We ran HSE06 on BiSc7In24S48 (R3) and found that its total magnetic moment per atom is 0.0 μB/atom.